Calculated properties

rocksalt YAs; GGA-PBEsol; DOS within ~0.2 eV of E$_F$: 0.117 states/eV per atom
TiPt, (100) thin film, thickness ~9 Å, Ni replacing the outermost Pt atoms; GGA-PBE; DOS within ~0.2 eV of E$_F$: 1.283 states/eV per atom
trigonal La$_2$Pd$_4$CdPb(10-10) surface (P-3m1), film thickness 4.0 Å; GGA-PBE; DOS within ~0.2 eV of E$_F$: 0.749 states/eV per atom
hexagonal Cu$_3$Sn(0001) surface (P6$_3$/mmc), film thickness 4.3 Å; GGA-PBEsol; DOS within ~0.2 eV of E$_F$: 0.510 states/eV per atom
TaNbC2 (P4/mmm), (110) surface, 4.4 Å film; GGA-PBEsol; DOS within ~0.2 eV of E$_F$: 0.357 states/eV per atom
tetragonal ordered FeS$_{0.5}$Se$_{0.5}$ (P4mm), two-dimensional crystal, layer number N = 1; LDA; DOS within ~0.2 eV of E$_F$: 0.623 states/eV per atom
orthorhombic FeCo$_3$B$_2$(110) surface (Fmm2), film thickness 7.3 Å; GGA-PBE; DOS within ~0.2 eV of E$_F$: 0.914 states/eV per atom; near-E$_F$ spin polarization: -53.65 %; maximum site-projected spin moment: 2.556 Bohr magnetons
SnMoS2Se2 (Pm); GGA-PBE; DOS within ~0.2 eV of E$_F$: 0.358 states/eV per atom
InAsS4 (P2/m), sheet, 1 layer; GGA-PBE; DOS within ~0.2 eV of E$_F$: 0.347 states/eV per atom
Ti4CS (I-4m2), (100) surface, 4.5 Å film; GGA-PBEsol; DOS within ~0.2 eV of E$_F$: 0.795 states/eV per atom
corundum-type Ti$_2$O$_3$ (R-3c); RPBE (remark: doubtful); DOS within ~0.2 eV of E$_F$: 0.454 states/eV per atom
NiCu (P-6m2), (11-20) surface, 8.6 Å film; GGA-PBEsol; DOS within ~0.2 eV of E$_F$: 1.091 states/eV per atom; maximum site-projected spin moment: 0.483 Bohr magnetons
orthorhombic FeB(001) surface (Pnma), film thickness 4.0 Å; GGA-PBEsol; DOS within ~0.2 eV of E$_F$: 0.412 states/eV per atom; near-E$_F$ spin polarization: -34.07 %; maximum site-projected spin moment: 2.309 Bohr magnetons
monoclinic MnFe$_6$(001) surface (C2/m), film thickness 11.3 Å; r²SCAN; DOS within ~0.2 eV of E$_F$: 0.781 states/eV per atom; near-E$_F$ spin polarization: -63.73 %; maximum site-projected spin moment: 3.201 Bohr magnetons
NbS (P-6m2), (11-20) surface, 6.5 Å film; MS2; DOS within ~0.2 eV of E$_F$: 0.586 states/eV per atom
orthorhombic PtSi(100) surface (Pnma), film thickness 11.3 Å; RPBE; DOS within ~0.2 eV of E$_F$: 0.286 states/eV per atom